DFT results

Calculations on a neutral N interstitial in Mg9In2Al in P4/mmm (48-atom cell) with DFT (r2SCAN) yield a maximum atomic displacement in the host lattice of 0.228 Å.
Calculations on F_i[0] in CrCa2PO7 in Cm, #8 (supercell of 33 atoms) with DFT (r2SCAN) yield a maximum atomic displacement in the host lattice of 1.176 Å.
Calculations on H_i[0] in Hg5CdSTe5 in Cm, #8 (supercell of 36 atoms) with DFT (r2SCAN) yield a maximum atomic displacement in the host lattice of 0.863 Å.
Calculations on Sn_i[0] in SnGa3Pt4Sr2 in P-4m2, #115 (supercell of 30 atoms) with DFT (r2SCAN) (remark: doubtful: a label or description may not fit the structure that was computed) yield a maximum atomic displacement in the host lattice of 2.492 Å.
With DFT (r2SCAN), we obtain for a neutral Se vacancy in Cs2SeF2Cl4 in I4/mmm (36-atom cell) a maximum atomic displacement in the host lattice of 0.902 Å.
With hybrid DFT (HSE06), we obtain for a neutral O interstitial in Ga7As5Sb2 in P1 (28-atom cell) a maximum atomic displacement in the host lattice of 0.546 Å.
Calculations on O_i[0] in Nb2Ti2BaO6 in P4/mmm, #123 (supercell of 33 atoms) with DFT (r2SCAN) yield a maximum atomic displacement in the host lattice of 0.174 Å.
Calculations on O_i[0] in FeSr2As2O6 in C2/m, #12 (supercell of 33 atoms) with DFT-PBEsol yield a maximum atomic displacement in the host lattice of 0.520 Å.
With DFT-PBEsol, we obtain for Ga_i[0] in AlGa6As6Sb in R3m, #160 (supercell of 42 atoms) a maximum atomic displacement in the host lattice of 0.155 Å.
Calculations on a neutral Sb interstitial in Ba2MgSbO6 in Fm-3m (30-atom cell) with DFT (r2SCAN) yield a maximum atomic displacement in the host lattice of 1.850 Å.
Calculations on Cu_i[0] in ordered LiIn0.5Al0.5Se2 in I-42m, #121 (supercell of 40 atoms) with DFT (r2SCAN) yield a maximum atomic displacement in the host lattice of 0.159 Å.
With DFT (r2SCAN), we obtain for V_Cl[0] (site 2 of 2) in Tl2YRbCl6 in R3, #146 (supercell of 30 atoms) a maximum atomic displacement in the host lattice of 1.867 Å.
Calculations on He_i[0] in Zn3Mg4 in P6/mmm, #191 (supercell of 42 atoms) with DFT (r2SCAN) yield a maximum atomic displacement in the host lattice of 0.631 Å.
With DFT (r2SCAN), we obtain for Pt_i[0] in PtRhSr6 in P-31c, #163 (supercell of 32 atoms) a maximum atomic displacement in the host lattice of 0.100 Å.
Calculations on a neutral Pb interstitial in Mg4PbP2As2 in P4/mmm (36-atom cell) with DFT (r2SCAN) yield a maximum atomic displacement in the host lattice of 0.271 Å.
Calculations on Pd_Hf[0] (14-fold site) in PdHf2 in Fd-3m, #227 (supercell of 24 atoms) with DFT (r2SCAN) yield a maximum atomic displacement in the host lattice of 0.078 Å.
With DFT (r2SCAN), we obtain for V_Zn[0] (next to 2 Co) in Zn4CoZr in Pmma, #51 (supercell of 24 atoms) a maximum atomic displacement in the host lattice of 0.366 Å.
With DFT (r2SCAN), we obtain for Al_i[0] in Al3Ni2IrY3 in P31m, #157 (supercell of 27 atoms) a maximum atomic displacement in the host lattice of 2.227 Å.
Calculations on H_i[0] in Al12WNb2Ti in Cmm2, #35 (supercell of 48 atoms) with DFT (r2SCAN) yield a maximum atomic displacement in the host lattice of 0.060 Å.
With DFT-PBEsol, we obtain for Ar_i[0] in AuSb in Fm-3m, #225 (supercell of 32 atoms) a maximum atomic displacement in the host lattice of 2.569 Å.
With r2SCAN+D3(BJ), we obtain for a neutral Li interstitial in As2SSe2 in R-3m (35-atom cell) a maximum atomic displacement in the host lattice of 0.220 Å.
Calculations on Ta_Fe[0] in Fe6Ta2B in Fm-3m, #225 (supercell of 36 atoms) with DFT-PBEsol yield a maximum atomic displacement in the host lattice of 0.214 Å.
With DFT (r2SCAN), we obtain for V_Na[0] in ordered Cs1.5Na1.5As in R-3m, #166 (supercell of 32 atoms) a maximum atomic displacement in the host lattice of 0.493 Å.
With DFT (r2SCAN), we obtain for a neutral Ca interstitial in CaPd2Ga3 in P6/mmm (36-atom cell) a maximum atomic displacement in the host lattice of 0.751 Å.